Relaxed structures from a DFT study of randomly placed Al atoms on Si sites in NiSi2 (Fm-3m); 5.8 per 100 lattice sites, or 9% of the Si sites

They can include metastable forms, forms that only their symmetry keeps from distorting, and reference structures, such as a clean host or a free molecule. Many lattices were held, and may come from another functional. Learned potentials proposed many of the starting structures, and made any amorphous part.

A periodic cell (12 Al, 69 Ni and 126 Si atoms), relaxed in PBEsol with the lattice free:
207
Lattice="5.3604 -8.0638 8.0734 -10.792 -8.1206 -2.7004 8.0768 -8.0925 -10.8175" pbc="T T T"
Si -1.343 -14.885 -12.183
Ni -2.708 -13.591 -10.887
Ni -0.032 -16.228 -10.806
Ni 2.636 -13.536 -10.777
Ni 5.399 -10.76 -10.746
Si 1.328 -17.555 -9.472
Si -1.384 -17.55 -9.459
Si -1.366 -14.852 -9.462
Si 1.306 -14.866 -9.458
Si 4.019 -14.856 -9.477
Si -4.074 -14.847 -9.467
Al -1.368 -12.162 -9.472
Si 1.307 -12.155 -9.459
Si 4.008 -12.142 -9.485
Si 4.024 -9.44 -9.453
Si 6.728 -9.418 -9.443
Ni -0.025 -18.894 -8.123
Ni -2.722 -16.194 -8.11
Ni 2.673 -16.201 -8.119
Ni -5.462 -13.551 -8.072
Ni 0.007 -13.536 -8.075
Ni 5.348 -13.483 -8.133
Ni -2.754 -10.79 -8.091
Ni 2.668 -10.799 -8.121
Ni 8.04 -10.754 -8.072
Ni 5.353 -8.078 -8.101
Si 1.319 -20.24 -6.769
Si 4.011 -20.233 -6.768
Si -1.373 -17.541 -6.771
Si 1.321 -17.543 -6.771
Si 4.008 -17.522 -6.751
Si 1.343 -14.853 -6.755
Si -4.066 -14.847 -6.762
Si -1.378 -14.839 -6.768
Si 4.015 -14.831 -6.786
Si 6.711 -14.813 -6.774
Si -4.079 -12.155 -6.78
Si 1.33 -12.155 -6.768
Si -6.774 -12.149 -6.754
Si -1.369 -12.142 -6.772
Si 4.016 -12.137 -6.779
Si 6.695 -12.127 -6.776
Si 9.425 -12.142 -6.78
Al -1.344 -9.457 -6.768
Si 1.317 -9.458 -6.764
Si 4 -9.434 -6.777
Si 6.705 -9.411 -6.752
Si -4.06 -9.446 -6.749
Si 4.014 -6.742 -6.748
Ni 2.665 -18.888 -5.419
Ni -0.025 -16.193 -5.427
Ni 5.34 -16.146 -5.422
Ni -2.716 -13.495 -5.418
Ni 2.69 -13.492 -5.416
Ni 8.023 -13.435 -5.395
Ni -5.383 -10.838 -5.379
Ni 0.027 -10.846 -5.374
Ni 5.345 -10.77 -5.431
Ni -2.707 -8.115 -5.402
Ni 2.661 -8.105 -5.411
Si 1.306 -20.238 -4.084
Si 4.018 -20.236 -4.071
Si 6.715 -20.211 -4.107
Si -1.403 -17.522 -4.096
Si 1.322 -17.537 -4.072
Si 4.008 -17.522 -4.08
Si 6.707 -17.485 -4.089
Si 9.398 -17.53 -4.094
Si -4.078 -14.837 -4.085
Si -1.372 -14.845 -4.079
Si 1.323 -14.842 -4.08
Si 4.019 -14.826 -4.06
Si 6.701 -14.815 -4.08
Si 9.41 -14.824 -4.104
Si 12.101 -14.828 -4.085
Si -6.766 -12.155 -4.07
Si -4.049 -12.148 -4.067
Si -1.374 -12.144 -4.07
Si 4.021 -12.131 -4.077
Si 6.695 -12.105 -4.068
Si 9.402 -12.117 -4.087
Si -9.449 -9.459 -4.059
Si -1.355 -9.455 -4.075
Si 1.333 -9.453 -4.059
Si -6.75 -9.449 -4.075
Si -4.072 -9.432 -4.063
Si 4.021 -9.429 -4.063
Si 6.71 -9.428 -4.083
Si -1.365 -6.76 -4.067
Si 4.003 -6.752 -4.052
Si 1.326 -6.74 -4.06
Al 1.331 -4.048 -4.063
Si 1.351 -12.158 -4.047
Al -4.053 -6.759 -4.02
Ni -0.079 -18.85 -2.789
Ni 5.385 -18.839 -2.775
Ni 10.748 -13.465 -2.751
Ni -2.739 -16.18 -2.744
Ni 2.669 -16.179 -2.732
Ni 8.074 -16.15 -2.745
Ni -5.403 -13.488 -2.729
Ni -0.03 -13.501 -2.736
Ni 5.36 -13.464 -2.721
Ni -8.084 -10.78 -2.743
Ni -2.72 -10.792 -2.725
Ni 2.694 -10.79 -2.718
Ni 8.057 -10.768 -2.738
Ni -10.78 -8.13 -2.689
Ni -5.448 -8.15 -2.653
Ni 0.002 -8.109 -2.729
Ni 5.384 -8.091 -2.723
Ni -2.601 -5.431 -2.651
Ni 2.7 -5.421 -2.682
Al 1.283 -20.246 -1.402
Si -1.373 -17.518 -1.389
Si 1.302 -17.539 -1.398
Si 4.004 -17.543 -1.373
Si 6.711 -17.51 -1.418
Si -4.094 -14.865 -1.388
Si -1.392 -14.835 -1.388
Si 1.334 -14.827 -1.38
Si 4.009 -14.827 -1.386
Si 6.728 -14.807 -1.399
Si 9.401 -14.801 -1.4
Si 12.078 -14.833 -1.403
Si -1.39 -12.16 -1.38
Si -6.757 -12.144 -1.376
Si -4.082 -12.136 -1.386
Si 1.322 -12.144 -1.386
Si 4.019 -12.129 -1.362
Si 6.713 -12.117 -1.382
Si 9.407 -12.114 -1.396
Si -4.061 -9.46 -1.355
Si -1.376 -9.433 -1.391
Si 1.353 -9.427 -1.367
Si 4.025 -9.429 -1.374
Si 6.722 -9.428 -1.375
Si -4.057 -6.74 -1.366
Si 1.325 -6.743 -1.364
Si 4.057 -6.724 -1.368
Si -9.448 -9.486 -1.345
Si -6.772 -9.476 -1.348
Si -6.755 -6.769 -1.335
Si -1.341 -6.791 -1.345
Al -4.046 -4.056 -1.336
Si 1.333 -4.052 -1.348
Si -1.358 -4.032 -1.329
Ni -0.003 -16.138 -0.075
Ni 5.399 -16.141 -0.091
Ni -2.791 -13.523 -0.077
Ni -0.024 -10.79 -0.115
Ni 2.722 -8.042 -0.055
Ni 2.667 -13.474 -0.035
Ni 8.064 -13.457 -0.047
Ni -5.406 -10.808 -0.005
Ni 5.374 -10.776 -0.038
Ni -2.73 -8.118 -0.013
Ni -0.036 -5.432 -0.024
Al -1.382 -17.512 1.306
Si 3.994 -14.856 1.305
Si -4.094 -14.842 1.318
Si -1.401 -14.833 1.302
Si 1.312 -14.819 1.329
Si 6.704 -14.815 1.293
Si -6.747 -12.153 1.346
Si -4.066 -12.155 1.341
Al -1.401 -12.131 1.299
Si 1.309 -12.122 1.335
Si 4.014 -12.133 1.311
Si 6.703 -12.135 1.319
Si 9.415 -12.106 1.3
Si -1.369 -9.474 1.323
Si -4.068 -9.448 1.333
Al 1.324 -9.427 1.318
Si 4.027 -9.421 1.32
Si 6.704 -9.415 1.307
Si -1.389 -6.748 1.321
Si 4.042 -6.73 1.324
Al 1.338 -4.05 1.342
Si 1.341 -6.742 1.354
Si -1.339 -4.057 1.36
Ni -0.067 -13.511 2.635
Ni 5.331 -13.514 2.617
Ni 8.055 -10.759 2.589
Ni -2.775 -16.14 2.696
Ni -5.413 -13.495 2.705
Ni -2.778 -10.765 2.715
Ni 2.753 -10.776 2.66
Ni -0.1 -8.082 2.672
Ni 5.377 -8.086 2.679
Ni 2.768 -5.385 2.696
Si -1.371 -14.824 4.021
Si -1.36 -12.125 4.014
Al 1.33 -12.113 4.016
Si 4.029 -12.139 4.04
Si -1.407 -9.412 4.022
Si 1.326 -9.436 4.011
Si 4.027 -9.432 4.028
Si 6.723 -9.433 4.03
Al 1.325 -6.743 4.03
Si -4.072 -14.827 4.056
Si 4.031 -6.754 4.054
Ni -2.713 -13.477 5.384
Ni -0.087 -10.707 5.372
Ni 5.342 -10.738 5.411
Ni 2.707 -8.119 5.417
Si 4.021 -9.436 6.764

A periodic cell (12 Al, 69 Ni and 126 Si atoms), relaxed in PBEsol with the lattice free:
207
Lattice="8.067 8.0544 -5.3725 -10.8052 8.0955 -2.6985 0.0033 8.1078 13.5163" pbc="T T T"
Si -4.08 14.802 -6.716
Si -1.388 14.819 -6.718
Ni -2.721 13.451 -5.379
Ni -0.074 10.723 -5.332
Si 4.022 6.721 -4.019
Si -4.062 9.428 -4.04
Si -1.393 9.395 -4.012
Si 1.329 9.409 -4.011
Al 4.01 9.407 -4.02
Si 6.696 9.409 -4.016
Si -6.771 12.125 -4.028
Si -4.071 12.118 -4.022
Si -1.375 12.112 -4.026
Si 1.314 12.118 -4.035
Si 4.03 12.112 -4.028
Si -4.067 14.795 -4.013
Si -1.381 14.807 -4.036
Si 1.321 14.823 -4.018
Ni 2.677 5.359 -2.681
Ni -0.058 8.029 -2.707
Ni -5.4 8.098 -2.695
Ni -8.117 10.783 -2.687
Ni -2.723 10.775 -2.674
Ni 2.662 10.833 -2.678
Ni -5.416 13.455 -2.663
Ni -0.035 13.474 -2.685
Ni -2.718 16.157 -2.693
Ni 5.399 8.021 -2.637
Si -1.373 4.06 -1.355
Si -6.754 9.435 -1.353
Si -4.093 17.515 -1.367
Si -4.077 4.046 -1.334
Si 1.323 4.033 -1.335
Si -1.377 6.719 -1.334
Si 1.327 6.726 -1.345
Si 4.029 6.7 -1.313
Si -6.743 6.754 -1.338
Si -4.054 6.752 -1.348
Si -9.466 9.446 -1.345
Si -4.059 9.43 -1.335
Si -1.35 9.434 -1.335
Al 1.323 9.416 -1.315
Si 4.01 9.416 -1.334
Si 6.717 9.406 -1.329
Si -6.772 12.127 -1.326
Si -4.062 12.125 -1.322
Si -1.372 12.125 -1.331
Si 1.311 12.117 -1.326
Si 4.017 12.123 -1.338
Si -4.069 14.821 -1.327
Si -1.378 14.819 -1.339
Si 1.311 14.811 -1.33
Si -1.4 17.503 -1.324
Ni -0.008 0.024 0.027
Ni -2.675 2.73 -0.024
Ni -0.021 5.377 0.004
Ni -5.363 5.456 0.045
Ni 2.685 7.993 0.024
Ni -8.099 8.115 0.004
Ni -2.71 8.099 0.002
Ni -5.414 10.769 0.009
Ni 5.408 10.808 -0.042
Ni -2.707 13.478 0.012
Ni 2.665 13.479 0.001
Ni -5.35 16.174 0.022
Ni -0.038 16.16 0.014
Ni -2.772 18.815 -0.012
Ni -0.058 10.815 0.06
Si 1.331 4.034 1.343
Si -1.359 6.741 1.333
Si -9.451 9.458 1.348
Si 4.04 12.124 1.333
Si -1.361 4.044 1.357
Si 1.328 6.714 1.368
Si 4.048 6.727 1.403
Si -4.038 6.765 1.376
Si -4.048 9.441 1.362
Si -1.36 9.429 1.371
Si 1.351 9.429 1.367
Al 4.033 9.427 1.359
Si -6.76 9.453 1.366
Si -9.465 12.137 1.373
Si -6.751 12.143 1.37
Si -4.038 12.108 1.357
Si -1.381 12.139 1.389
Si 1.315 12.149 1.37
Si 6.722 12.106 1.367
Al -6.762 14.824 1.376
Si -4.059 14.821 1.383
Si -1.391 14.836 1.373
Si 1.31 14.805 1.357
Si 4.024 14.787 1.371
Si -4.08 17.516 1.385
Si -1.375 17.528 1.376
Si 1.329 17.481 1.386
Al -1.4 20.187 1.402
Ni 0.001 2.692 2.697
Ni 2.653 5.337 2.692
Ni -2.691 5.415 2.699
Ni -5.404 8.12 2.718
Ni -0.041 8.052 2.677
Ni -8.109 10.788 2.712
Ni -2.703 10.763 2.73
Ni 2.686 10.871 2.703
Ni -5.328 13.402 2.714
Ni -0.05 13.5 2.733
Ni 5.375 13.457 2.712
Ni 2.657 16.091 2.702
Ni -2.71 16.184 2.73
Ni -2.804 21.612 2.741
Ni 0.035 18.776 2.755
Si -1.328 4.074 4.023
Si -4.042 6.757 4.044
Si 4.03 9.437 4.05
Al 1.322 9.462 4.05
Si -1.344 6.741 4.059
Si 1.364 6.765 4.06
Si -4.051 9.446 4.08
Si -1.338 9.435 4.065
Si -6.752 9.466 4.067
Si -9.464 12.142 4.065
Si -6.752 12.147 4.072
Si -4.04 12.119 4.092
Si -1.388 12.148 4.078
Si 1.322 12.141 4.073
Si 4.037 12.129 4.071
Si 6.74 12.121 4.063
Al -6.735 14.842 4.07
Si -4.08 14.841 4.074
Si -1.385 14.846 4.084
Si 1.314 14.813 4.09
Si 4.048 14.812 4.081
Si 6.705 14.815 4.075
Si -6.759 17.526 4.066
Si -1.372 17.526 4.103
Si 1.359 17.478 4.105
Si -4.05 17.554 4.062
Si -4.069 20.215 4.093
Al -1.369 20.223 4.094
Ni 0.007 5.398 5.396
Ni -2.706 8.091 5.403
Ni 2.665 8.136 5.438
Ni -5.398 10.781 5.429
Ni -0.061 10.843 5.441
Ni 5.389 10.789 5.41
Ni -8.131 13.453 5.384
Ni -2.726 13.506 5.43
Ni 2.684 13.477 5.422
Ni -0.033 16.158 5.45
Ni -5.347 16.261 5.433
Ni 5.398 16.124 5.483
Ni -2.744 18.848 5.481
Ni 2.666 18.844 5.47
Ni -0.033 21.646 5.458
Si -1.343 6.74 6.739
Si 1.364 6.742 6.759
Si -4.044 9.436 6.778
Si -1.358 9.444 6.759
Si 1.33 9.462 6.765
Si -6.763 12.147 6.779
Si -4.064 12.14 6.774
Si 1.328 12.138 6.773
Si 4.061 12.139 6.758
Si -1.37 12.166 6.774
Si -9.448 14.841 6.76
Al -6.764 14.835 6.774
Si -4.085 14.841 6.778
Si -1.384 14.824 6.794
Si 1.323 14.814 6.772
Si 4.025 14.807 6.799
Si 6.729 14.823 6.823
Si -6.773 17.536 6.771
Si -4.071 17.535 6.816
Si -1.38 17.516 6.797
Si 1.306 17.521 6.81
Si 4.024 17.502 6.803
Si -4.066 20.219 6.794
Si -1.362 20.22 6.782
Al 1.311 20.227 6.818
Ni -0.037 8.066 8.071
Ni -2.675 10.813 8.086
Ni 2.728 10.833 8.086
Ni -0.017 13.48 8.134
Ni 2.638 16.125 8.118
Ni -2.729 16.164 8.142
Ni -5.424 18.889 8.15
Ni -5.37 13.445 8.159
Ni 5.379 13.465 8.159
Ni -8.116 16.206 8.185
Al -4.039 9.431 9.47
Si -1.349 9.436 9.465
Al 1.335 9.438 9.451
Si -6.765 12.145 9.496
Si -4.05 12.11 9.485
Si -1.379 12.144 9.476
Si 1.342 12.124 9.468
Si 4.032 12.128 9.489
Si -6.743 14.842 9.455
Si -4.076 14.822 9.484
Si -1.38 14.818 9.471
Si 1.321 14.809 9.493
Si -9.483 14.855 9.465
Si -6.77 17.536 9.484
Ni -0.041 10.831 10.843
Ni -2.729 13.496 10.827
Si -1.357 9.455 12.174
Si 1.329 9.457 12.163

A periodic cell (12 Al, 69 Ni and 126 Si atoms), relaxed in PBEsol with the lattice free:
207
Lattice="-2.6956 -13.463 0.0083 -10.8118 2.7034 -8.0839 5.4108 -2.6882 -13.4746" pbc="T T T"
Ni -8.069 -13.413 -21.52
Si -6.74 -12.066 -20.208
Si -6.752 -9.421 -20.227
Si -6.752 -6.719 -20.218
Si -6.746 -4.03 -20.193
Si -4.043 -1.325 -20.205
Ni -5.45 -13.384 -18.853
Ni -8.094 -10.735 -18.858
Ni -5.435 -8.098 -18.883
Ni -5.401 -2.665 -18.856
Si -9.441 -12.076 -17.513
Si -6.762 -12.081 -17.501
Si -4.053 -12.104 -17.5
Si -6.751 -9.409 -17.502
Si -4.048 -9.407 -17.508
Si -6.745 -6.722 -17.509
Al -4.045 -6.72 -17.507
Si -1.358 -6.717 -17.506
Si -6.753 -4.012 -17.511
Si -4.052 -4.041 -17.522
Si -1.321 -4.026 -17.525
Si -6.748 -1.318 -17.518
Si -4.04 -1.333 -17.503
Al -1.347 -1.335 -17.516
Ni -8.1 -8.06 -16.155
Ni 0.013 -5.386 -16.163
Ni -2.707 -2.751 -16.171
Ni -8.104 -2.658 -16.168
Ni -5.427 0.048 -16.195
Ni -2.681 -13.399 -16.113
Ni -5.4 -10.747 -16.148
Ni -2.665 -8.105 -16.117
Ni -5.442 -5.346 -16.13
Si -1.362 -14.794 -14.813
Si -9.464 -12.102 -14.818
Si -6.75 -12.116 -14.813
Si -4.049 -12.088 -14.798
Si -1.326 -12.1 -14.796
Si 1.357 -12.128 -14.817
Si -9.452 -9.407 -14.813
Si -6.755 -9.412 -14.815
Si -4.041 -9.418 -14.797
Si -1.319 -9.434 -14.798
Si 1.379 -9.415 -14.826
Si -9.456 -6.727 -14.805
Si -6.757 -6.718 -14.808
Si -4.051 -6.714 -14.825
Si -1.327 -6.725 -14.811
Si 1.357 -6.733 -14.827
Si -6.769 -4.011 -14.805
Si -4.059 -4.023 -14.801
Si -1.344 -4.039 -14.835
Si 1.36 -4.041 -14.803
Si -6.733 -1.329 -14.821
Al -4.052 -1.333 -14.819
Si -1.379 -1.324 -14.841
Ni 0.009 -13.474 -13.464
Ni -8.101 -10.764 -13.476
Ni -2.68 -10.758 -13.451
Ni 2.683 -10.799 -13.459
Ni -5.407 -8.067 -13.475
Ni 0.018 -8.083 -13.467
Ni 2.71 -5.457 -13.466
Ni -8.104 -5.379 -13.471
Ni -2.686 -5.382 -13.479
Ni -0.038 -2.657 -13.51
Ni -5.373 -13.408 -13.426
Ni -5.435 -2.705 -13.43
Ni -8.066 -0.019 -13.447
Si 1.371 -14.797 -12.11
Si -9.445 -12.105 -12.113
Si -6.752 -12.094 -12.112
Si -4.022 -12.098 -12.099
Si -1.334 -12.123 -12.121
Si 1.365 -12.132 -12.129
Si -9.475 -9.429 -12.14
Si -6.746 -9.425 -12.125
Si -4.054 -9.415 -12.123
Si -1.338 -9.414 -12.107
Si 1.371 -9.417 -12.127
Si -9.452 -6.736 -12.142
Si -6.749 -6.717 -12.118
Si -4.054 -6.711 -12.141
Si -1.35 -6.738 -12.129
Si 1.354 -6.737 -12.108
Si -9.454 -4.032 -12.128
Si -6.767 -4.036 -12.113
Si -4.028 -4.021 -12.139
Si -1.336 -4.035 -12.128
Al 1.351 -4.04 -12.129
Si 4.054 -4.038 -12.135
Si 1.355 -1.364 -12.131
Si -9.441 -1.349 -12.131
Si -6.753 -1.349 -12.1
Si -4.053 -1.327 -12.131
Si -1.346 -1.332 -12.136
Ni -2.675 -13.47 -10.776
Ni -10.812 -10.766 -10.773
Ni -5.387 -10.758 -10.773
Ni 0.045 -10.787 -10.816
Ni -8.128 -8.101 -10.829
Ni -2.739 -8.055 -10.812
Ni 2.713 -8.087 -10.758
Ni -10.763 -5.402 -10.803
Ni -5.367 -5.336 -10.817
Ni -8.12 -2.703 -10.77
Ni -2.696 -2.679 -10.789
Ni 2.735 -2.656 -10.754
Ni -5.401 0.023 -10.77
Ni -0.033 -5.425 -10.748
Si 1.351 -4.036 -9.45
Si -9.457 -12.098 -9.411
Si -6.735 -12.096 -9.424
Si -4.042 -12.125 -9.434
Si -1.325 -12.11 -9.437
Si 1.372 -12.097 -9.439
Si -12.151 -9.409 -9.423
Si -9.446 -9.414 -9.441
Si -6.73 -9.385 -9.444
Si -4.035 -9.423 -9.404
Al -1.347 -9.428 -9.426
Si 1.354 -9.425 -9.422
Si -1.356 -6.773 -9.42
Si -9.43 -6.721 -9.438
Al -6.76 -6.707 -9.438
Si -4.067 -6.724 -9.439
Si 1.357 -6.729 -9.421
Si -1.366 -4.056 -9.441
Si -9.472 -4.026 -9.41
Si -6.765 -4.045 -9.436
Si -4.041 -4.034 -9.426
Si -9.472 -1.35 -9.438
Si -6.773 -1.331 -9.448
Si -4.053 -1.335 -9.444
Si -1.345 -1.344 -9.441
Si 1.361 -1.335 -9.418
Si -9.48 1.361 -9.442
Ni 0.046 -13.424 -8.103
Ni -2.699 -10.847 -8.077
Ni -8.06 -10.723 -8.119
Ni -10.789 -8.06 -8.102
Ni -5.397 -8.062 -8.077
Ni -2.676 -5.423 -8.107
Ni -5.431 -2.661 -8.137
Ni -0.029 -2.716 -8.116
Ni -8.145 -0.002 -8.13
Ni -2.699 -0.001 -8.097
Ni 0.045 -8.062 -8.035
Ni -8.141 -5.339 -8.049
Ni -10.783 -2.656 -8.039
Si -4.03 -1.372 -6.756
Si -6.748 -1.316 -6.759
Si -6.757 -12.116 -6.734
Si -4.076 -12.108 -6.708
Si -1.35 -12.135 -6.727
Si -9.449 -9.422 -6.74
Si -6.739 -9.41 -6.724
Al -4.041 -9.426 -6.716
Si -1.36 -9.436 -6.74
Si -9.458 -6.723 -6.734
Si -6.768 -6.723 -6.746
Si -4.046 -6.734 -6.723
Si -1.339 -6.728 -6.726
Si 1.374 -6.712 -6.725
Si -9.46 -4.017 -6.705
Si -6.742 -4.023 -6.738
Al -4.06 -4.048 -6.74
Si -1.357 -4.047 -6.74
Si 1.355 -4.018 -6.743
Si -9.444 -1.316 -6.724
Si -1.338 -1.331 -6.733
Al 1.353 -1.338 -6.733
Al -6.754 1.361 -6.744
Ni -0.006 -10.777 -5.394
Ni -8.118 -8.072 -5.383
Ni -5.45 -5.413 -5.355
Ni 0.021 -5.377 -5.397
Ni -8.066 -2.655 -5.414
Ni -2.658 -2.666 -5.371
Ni -5.336 -0.057 -5.404
Ni -2.734 -13.428 -5.339
Ni -5.448 -10.787 -5.339
Ni -2.652 -8.046 -5.347
Si -4.064 -4.024 -4.064
Si -1.341 -4.036 -4.052
Si 1.351 -1.351 -4.056
Si -6.792 -12.111 -4.018
Si -4.079 -12.104 -4.012
Si -1.354 -12.111 -4.03
Si -6.768 -9.413 -4.029
Si -4.042 -9.422 -4.041
Si -1.339 -9.427 -4.038
Si -6.761 -6.748 -4.026
Si -4.053 -6.728 -4.041
Si -1.327 -6.712 -4.021
Si -4.039 -1.358 -4.029
Si -1.352 -1.334 -4.009
Ni -2.695 -10.766 -2.676
Ni -5.388 -8.085 -2.681
Ni -2.729 -5.347 -2.732
Ni 0.037 -2.724 -2.73
Ni -2.748 0.031 -2.696
Si -1.331 -9.408 -1.35
Al -1.344 -6.721 -1.351
Si -1.335 -4.047 -1.354
Si -4.052 -12.133 -1.334
Al -1.353 -1.358 -1.343
